Within LDA, Ge1 Si5 [No. 3] is found to have a computed width of the largest electronic gap close to EF of 0.376 eV and a computed highest occupied to lowest unoccupied eigenvalue gap of 0.376 eV. The (0 1 0) surface of ordered Si0.5Ge0.5 [No. 8] (7.9 Å film with H-terminated surfaces) was studied in LDA, where its ionisation energy equals 4.67 eV.